| Crystal | Symmetry | System | Method | Remark | Result |
|---|---|---|---|---|---|
| orthorhombic ordered NbMo0.5W0.5SSe3 | No. 25 | 1/1 superlattice | PBE | doubtful: it includes the strain energy of another functional's geometry | energy of formation -0.8 eV per atom |
| BaSrTaSnO6 | P4mm | 1 + 1 superlattice | AM05 | - | density of states within about 0.4 eV of the Fermi level 0.240 states/eV per atom |
| tetragonal Zr2NiPtGe2 | No. 115 | 3/3 superlattice | PBEsol | - | energy of formation -0.9 eV per atom |
| monoclinic PdBrCl | No. 9 | 1/1 superlattice | rev-vdW-DF2 | - | hole mass (harmonic mean over directions) 1.818 m_e |
| tetragonal LiSc | No. 129 | 2/2 superlattice | r2SCAN | - | volume 23 Å³ per atom |
| monoclinic SnPtSe2S2 | No. 10 | 4/4 superlattice | rev-vdW-DF2 | - | density 6.610 g/cm³; mean distance to the nearest neighbour 2.497 Å; lattice constant a 6.433 Å; lattice constant b 3.725 Å; lattice constant c 22.48 Å; β of the conventional cell 91.33 ° |
| trigonal RuPd | No. 164 | 3/3 superlattice | PBE | - | volume 14 Å³ per atom |
| hexagonal Li2Ag3Au3 | No. 187 | 1/1 superlattice | PET-MAD-S 1.6 (machine-learned potential) | - | bulk modulus 85 GPa |
| rhombohedral Bi2FeRuO6 | No. 146 | 2/2 superlattice | PBEsol | doubtful | net moment 0.4 μB per atom |
| PtSSe | - | nanosheet | PBE+D3(BJ) | doubtful | ionization potential 6.3 eV |
| tetragonal CuPd | No. 129 | 2/2 superlattice | PBE | - | density of states within about 0.4 eV of the Fermi level 0.632 states/eV per atom; Drude plasma energy (mean over directions) 6.339 eV; Drude plasma energy (in the basal plane) 6.620 eV; Drude plasma energy (along c) 5.734 eV; resistivity times mean free path, ρλ (mean over directions) 8.610 10⁻¹⁶ Ω m²; resistivity times mean free path, ρλ (in the basal plane) 7.568 10⁻¹⁶ Ω m² |
| cobalt dioxide | - | nanosheet, bilayer, 0° twist, O atop Co | LDA+U | - | net moment 0.3 μB per atom |
| iron(II) bromide | - | nanosheet, bilayer, parallel stacking, Br over Br | r2SCAN+rVV10 | - | lattice constant a 3.697 Å; mean distance to the nearest neighbour 2.605 Å; height between the outermost atoms 9.805 Å; spacing of the two layers' centres 6.820 Å |
| YLuO3 | P3m1 | 3 + 3 superlattice | HSE06@PBE | - | computed band gap 5.9 eV |
| orthorhombic Y2TlInO2Se2 | No. 25 | 2/2 superlattice | PBEsol | doubtful: it includes the strain energy of another functional's geometry | energy of formation -1.6 eV per atom |
| orthorhombic PdPtCd4Zn2 | No. 25 | 1/1 superlattice | PET-MAD-S 1.6 (machine-learned potential) | - | shear modulus (Hill average) 21.98 GPa; Young's modulus (Hill average) 61.22 GPa |
| hexagonal SrLaGe4 | No. 191 | 1/1 superlattice | r2SCAN | - | density of states within about 0.4 eV of the Fermi level 0.463 states/eV per atom |
| trigonal ordered Hf0.5Zr0.5SSe | No. 156 | 1/1 superlattice | GW (G0W0@PBE) | - | computed band gap 1.1 eV |
| HfZrCl8 | P2 | 1 + 1 superlattice | MACE-MPA-0+D3(BJ) (machine-learned potential) | - | bulk modulus 14 GPa |
| ordered InSe0.5S0.5 | - | nanosheet, bilayer, 180° twist, Se on top of S | HSE06@PBE | - | computed band gap 2.0 eV |
| Bi2SeTe2 | - | sheet, two layers, turned 180°, Te over Se | HSE06@PBE | - | computed band gap 1.0 eV |
| trigonal lanthanum yttrium oxide | No. 156 | 1/1 superlattice | PBEsol | - | mean electron mass 0.97 electron masses |
| tetragonal Ga3P2As | No. 115 | - | PBEsol | doubtful | mean electron mass 0.15 electron masses |
| orthorhombic Cd2SeSO8 | No. 38 | 1/1 superlattice | rSCAN | - | computed band gap 2.7 eV |